We ran LDA+U on MnPbBr2I2 [C2/m, monoclinic] and found that its max. atomic spin moment ms is 4.537 μB.
When In2Al3AsBi4 [R3m, rhombohedral] (on the lattice of In2Al3AsSb4) is calculated with HISS, the D(E) averaged from about 0.2 eV below to about 0.2 eV above EF is 0.022 states/eV per atom.
When Ti5Mg [P-6m2, hexagonal] (at 15 GPa) is calculated with HSE03, the lowest optical-branch frequency at the BZ center (negative for an imaginary mode) is 52.34 cm^-1.
We ran GLLB-SC on Mg6S5Te [Cm] and found that its computed direct band gap is 3.769 eV.
We ran PET-OMat-S (machine-learned potential) on RuYSi [P4/nmm, tetragonal] (remark: without LO-TO splitting) and found that its highest phonon wavenumber at q = 0 (without LO–TO splitting) is 343 cm^-1.
When YSc2InN4 [Pmmm] is calculated with PBEsol, the lowest optical-branch frequency at the BZ center (negative for an imaginary mode) is 114.3 cm^-1.
We ran PET-OMat-S (machine-learned potential) on NbTiZr2Ge2 [P-4m2, tetragonal] and found that its lowest optical-branch frequency at the BZ center (negative for an imaginary mode) is 115.6 cm^-1.
We ran r2SCAN on Ge5C [I-4m2, tetragonal] and found that its mass density is 5.508 g cm⁻³, its average nearest-neighbor distance ⟨dNN⟩ is 2.270 angstrom, its a-axis lattice constant is 3.748 angstrom, its lattice constant c is 16.10 angstrom and its average distance from the C site to its 4 nearest neighbors is 2.154 angstrom.
We ran GW (G₀W₀@PBE) on AuNCO [Cmcm] and found that its computed band-gap energy is 2.04 eV.
We ran LDA on LuCoH6 [R-3m] and found that its heat of formation is -0.50 eV per atom.
When InBiO2S [P4mm, tetragonal] is calculated with SevenNet-l3i5 (machine-learned potential), the lowest optical-branch frequency at the BZ center (negative for an imaginary mode) is 75.24 cm^-1.
We ran PBEsol on GaTiN2 [R3m, rhombohedral] and found that its D(E) averaged from about 0.2 eV below to about 0.2 eV above EF is 0.368 states/eV per atom.
When NiMgO2 [I4_1/amd, tetragonal] (+2% biaxial strain in the (001) plane, other dimensions held) is calculated with HSE06 (remark: not the ground state), the average nearest-neighbor distance ⟨dNN⟩ is 2.091 angstrom, the minimum first-shell distance around Ni is 2.093 angstrom and the d_max from Ni to its first coordination shell is 2.139 angstrom.
We ran r2SCAN on Al2PdIr2FeTi2 [P-4m2, tetragonal] (-2% biaxial strain in the (001) plane) and found that its lattice strain perpendicular to the (001) planes is 3.010 %.
When Rh7Ru [Fm-3m, cubic] is calculated with HSE06, the computed band-gap energy is 0.00 eV.
When ordered W0.75Mo0.25Se2 [P-6m2, hexagonal] is calculated with GFN1-xTB (tight binding) (remark: doubtful: it relaxed to a cell whose proportions differ from the given one's by over 8%), the cell volume per atom is 19.0 A^3/atom.